Simulation summary

According to r²SCAN+rVV10, the reaction Zr(acnac)* + F* + Hacnac(g) → Zr(acnac)2* + HF(g) (acnac = 4-iminopent-2-en-2-olate) at a top Zr atom (originally bonded to 6 F) on beta-ZrF4 (100) (surface area of 1.54 nm² per cell) (remark: not checked against measurements; a state may be metastable; crowded by its periodic images) has a ligand uptake energy (negative = exothermic) of 0.30 eV.

According to RPBE//r²SCAN+rVV10, the reaction Zr* + THF(g) → Zr(THF)* at a top Zr atom (originally bonded to 6 F; already out on the surface, 6.4 Å from its lattice site) on fluorinated monoclinic ZrO2(-111), with 18.0 F per nm² (in a rebuilt form of the surface, 1.33 nm² cell) (remark: not checked against measurements; includes a rearrangement of the surface; the surface has many rebuilt forms, and lower ones may exist; the surface is metastable, as it has a lower form) has a ligand uptake energy (negative = exothermic) of -0.04 eV.